Simulation summary

Calculations on P replacing Se in Cu3NbSeTe3 (R3m) (1 in every 4 substituted) with DFT-HSE06 (remark: doubtful: it includes the strain energy of another functional's geometry) yield a substitution energy of 1.82 eV.

With DFT-PBEsol, we obtain for Bi replacing Sb in PdSbF6 (Fm-3m) (1 in every 4 substituted) a substitution energy of -0.31 eV.

Calculations on Cu substituting for Pt in Ta5VPt2 (P-4m2) (1 in 8) with DFT-r2SCAN yield a substitution energy of 2.17 eV.

Calculations on Pd replacing Ir in L12 TaIr3 (Pm-3m) (1 in every 24 substituted) with DFT-r2SCAN yield a substitution energy of 0.67 eV.

Calculations on Y replacing Te in β-tellurium trioxide (1 in every 8 substituted) with DFT-r2SCAN yield a substitution energy of -0.89 eV.

With PET-OMat-S (machine-learned potential), we obtain for Na replacing Zr (site 1 of 4) in Zr5Te6 (P-3m1) (1 in every 15 substituted) a substitution energy of 1.21 eV.

With DFT-PBEsol, we obtain for Tl substituting for In in Mg2La3In (C2/m) (1 in 4) a substitution energy of 0.16 eV.

With DFT (LDA), we obtain for Hg substituting for In (site 1 of 2) in monoclinic InVO4 (C2/m) (1 in 4) (remark: doubtful: it includes the strain energy of another functional's geometry) a substitution energy of 4.76 eV.

Calculations on Al replacing Ge (4-fold site) in La2AgZn4Ge3 (C222) (1 in every 9 substituted) with optB88-vdW (remark: doubtful: it includes the strain energy of another functional's geometry) yield a substitution energy of -0.26 eV.

Calculations on I replacing S in ordered HgS0.4Te0.6 (I-4m2) (1 in every 10 substituted) with N12 (remark: doubtful: it includes the strain energy of another functional's geometry) yield a substitution energy of -0.38 eV.

Calculations on Ge replacing Si (next to 1 Rh, 1 Si and 7 Y) in Y3RhSi3 (P-1) (1 in every 12 substituted) with MACE-MPA-0 (machine-learned potential) yield a substitution energy of -0.10 eV.

With DFT-r2SCAN, we obtain for Bi replacing Cd in wurtz-stannite Ag2CdSiS4 (1 in every 4 substituted) a substitution energy of 2.08 eV.

Calculations on Si replacing P (next to 3 Al and 1 In) in InAl3P2As2 (P1) (1 in every 12 substituted) with PBEsol+D3(BJ) (remark: doubtful: it includes the strain energy of another functional's geometry) yield a substitution energy of 2.03 eV.

With r2SCAN+rVV10, we obtain for Zr substituting for Hf in tetragonal SrHfO3 (I4/mcm) (1 in 8) a substitution energy of 0.31 eV.

Calculations on Cu substituting for Pt (10-fold site) in ZrPt7Ge2 (Fmmm) (1 in 21) with DFT-r2SCAN yield a substitution energy of 0.87 eV.

Calculations on W replacing Mo (next to 2 Mo and 6 Ta) in TaMo2 (P-3m1) (1 in every 24 substituted) with DFT-PBEsol yield a substitution energy of 0.12 eV.

With r2SCAN+SOC, we obtain for I replacing Se (next to 3 Cu and 1 Ti) in TiCu6GeSe8 (I-4m2) (1 in every 16 substituted) (remark: doubtful: it includes the strain energy of another functional's geometry) a substitution energy of -0.02 eV.

With SevenNet-l3i5 (machine-learned potential), we obtain for O replacing N (site 3 of 3) in TaNbCN (P3m1) (1 in every 12 substituted) a substitution energy of -0.87 eV.

Calculations on Mg replacing Sc in Sc2Ni3Zn (P6_3/mmc) (1 in every 12 substituted) with DFT-HSE06 (remark: doubtful: it includes the strain energy of another functional's geometry) yield a substitution energy of 0.36 eV.

Calculations on Al replacing Sn (next to 3 Ge and 1 Si) in ordered Sn0.125Ge0.4375Si0.4375 (Pm) (1 in every 4 substituted) with DFT-HSE06 yield a substitution energy of 0.06 eV.

Calculations on Mg replacing Hf in 1T-hafnium disulfide (1 in every 9 substituted) with rVV10 yield a substitution energy of 3.43 eV.

With r2SCAN+rVV10, we obtain for Se substituting for Te (3-fold site) in SnSb2Te4 (R-3m) (1 in 16) a substitution energy of -0.11 eV.

With DFT-HSE06, we obtain for Cu replacing Hg in cinnabar-type mercury selenide (1 in every 12 substituted) (remark: doubtful: it includes the strain energy of another functional's geometry) a substitution energy of 1.15 eV.

With DFT-r2SCAN, we obtain for S substituting for P (next to 3 Al and 1 In) in InAl5P6 (C222) (1 in 12) a substitution energy of 0.43 eV.

Calculations on Se replacing P in Cu2PS4 (I-42m) (1 in every 8 substituted) with DFT-r2SCAN yield a substitution energy of 2.66 eV.

Calculations on I replacing Se in MgCu2SnSe4 (P-42m) (1 in every 16 substituted) with DFT-HSE06 (remark: doubtful: it includes the strain energy of another functional's geometry) yield a substitution energy of 0.87 eV.

Calculations on Se replacing P in ZnSnPSb (I2_12_12_1) (1 in every 8 substituted) with DFT-r2SCAN yield a substitution energy of -0.03 eV.

With r2SCAN+rVV10, we obtain for Fe replacing Ni (12-fold site) in TiNi5Si (P4/mmm) (1 in every 20 substituted) a substitution energy of 1.07 eV.

With rVV10, we obtain for Sn replacing Al in InAlTe3 (R3m) (1 in every 7 substituted) a substitution energy of 0.06 eV.

With vdW-DF2, we obtain for Sb replacing Si in ScCu2Si (Cmcm) (1 in every 8 substituted) (remark: doubtful: it includes the strain energy of another functional's geometry) a substitution energy of 0.43 eV.

With DFT-PBEsol, we obtain for Ge replacing C in LaCo3CuC (P6/mmm) (1 in every 6 substituted) a substitution energy of 1.77 eV.

Calculations on Sn replacing Mg in MgYAl4 (P-3m1) (1 in every 6 substituted) with AM05 (remark: doubtful: it includes the strain energy of another functional's geometry) yield a substitution energy of 0.23 eV.